Computed values

DD-r²SCANH gives Sr2GaSe4 (P21/c) a computed energy gap of 1.9 eV.

DFT (PBEsol) predicts that pyrite-type SiN2 (-2.4% uniaxial strain along [001]) has a computed energy gap of 5.1 eV.